YMgZn2 [No. 225]; r²SCAN; magnetic moment: 0.00 μB per atom
Cu2ZnSi [No. 225]; r2SCAN, with independent particles; film's extinction coefficient k at 365 nm: 3.52; film's refractive index n at 365 nm: 1.15
TeSO5 [P-1]; HSE; theoretical least direct gap: 4.91 eV
Ba5Cr5O14 [No. 164]; r2SCAN+U; bulk modulus: 110 GPa
CsPN2 [C2/c]; r²SCAN; volume: 19.8 Å³ per atom
Zn4SeS3 [No. 160]; r²SCAN; bulk modulus: 75 GPa
Lu3B5O12 [No. 53]; r²SCAN; density-of-states mass of the electrons: 1.06 mₑ; density-of-states mass of the holes: 8.58 mₑ; electrons' least distance to the next band, among the states near their edge: 0.15 eV; electron mass in the lightest direction: 0.99 mₑ; electron mass in the heaviest direction: 1.25 mₑ; distance from the electrons' edge to the other spin's: 0.00 eV
PbHgSe [No. 67], wavelength: 555, thickness: 200; r2SCAN, from the optical spectrum; plasma energy of the free electrons: 3.21 eV
LaCuSi [No. 194], wavelength: 633, thickness: 10; GGA-PBEsol; redness a* less yellowness b*: 4.3
CaLaFeMoO6 [No. 7]; r2SCAN+U; largest longitudinal piezoelectric strain coefficient: 2.8 pC/N; largest longitudinal piezoelectric stress coefficient: 0.30 C/m²; largest transverse coefficient e31,f of a clamped film: 0.51 C/m²; hydrostatic piezoelectric coefficient: 0.4 pC/N; largest piezoelectric shear coefficient: 4.4 pC/N
NaC6O3N3H15Br [No. 159]; HSE06+D3; theoretical least direct gap: 5.87 eV; density: 1.91 g/cm³; energy above competing phases: 130 meV/atom
Ba3Sb2O [No. 55]; r²SCAN; shear modulus: 20 GPa; Young's modulus: 51 GPa
BaY2Te4 [No. 62]; r²SCAN; lattice thermal conductivity in r2SCAN at 300 K in the best direction: 2.52 W/(m K)
NaBiGeTe3 [No. 156]; strained cells' levels (r2SCAN, without spin-orbit coupling); electrons' deformation potential: 3.7 eV
YMgPd [No. 189]; r²SCAN; volume: 21.7 Å³ per atom
TaMo3 [No. 71], (112)-oriented surface; r²SCAN; surface energy: 3.04 J/m²
Sc4Ge3 [No. 220]; Boltzmann equation in the hybrid HSE06 (remark: without scattering by electrons; metallic, and in good metals electrons carry most of the heat; the lattice part leaves out scattering by electrons, so may be too high); ratio of the best direction's lattice thermal conductivity to the worst's at 300 K by the Boltzmann equation in HSE06: 1.00; lattice thermal conductivity in its worst direction at 300 K by the Boltzmann equation in HSE06: 5.69 W/(m K); mean lattice thermal conductivity at 300 K by the Boltzmann equation in HSE06: 5.69 W/(m K)
NdPtI [No. 164], temperature: 300; r2SCAN+rVV10; lattice thermal conductivity along c at 300 K by the Boltzmann equation in r2SCAN: 0.51 W/(m K)
K2Pt3SnSe6 [P-3m1]; r²SCAN; formation energy: -0.79 eV per atom
Sr6SnO8 [No. 225], (111)-oriented surface; r²SCAN; surface energy: 1.26 J/m²
KZnAs [No. 194]; r2SCAN+rVV10; shear modulus: 28 GPa; Young's modulus: 67 GPa
Ba5As2O2 [No. 123]; r²SCAN; electronic permittivity: 7.10; lowest optical vibration at Γ: 29 cm⁻¹; highest vibration at Γ, with the longitudinal shift: 359 cm⁻¹; lowest polar vibration: 39 cm⁻¹; static birefringence: 0.99
Ti3AlC2 MAX phase; rev-vdW-DF2; density: 4.27 g/cm³; energy above competing phases: -9 meV/atom; states at Fermi level: 0.30 per eV per atom; vs observed: density 4.25 g/cm³ (hexagonal)
chalcopyrite MgSiAs2; an independent-particle absorption spectrum (r2SCAN+rVV10, shifted to G0W0's gap); long-wave birefringence by independent particles: 0.024; spread of the onset of absorption between polarisations: 0.23 eV; long-wave refractive index by independent particles: 2.85; electronic permittivity by independent particles: 8.15; theoretical height of the onset of absorption above the band gap: 0.82 eV